Simulation summary

[r2SCAN+rVV10] wurtzite-phase AlN (0001) layer between two grounded W-terminated WN (0001) contacts, 8 cation planes thick, NiAs-type WN strained to fit the film, abrupt single-domain model, at the interface that the polarization points toward (remark: not checked against measurements): areal density of contacts from the film's Al to the electrode's W = 27.5 per nm², shortest length of contacts from the film's Al to the electrode's W = 2.76 Å, mean length of contacts from the film's Al to the electrode's W = 3.04 Å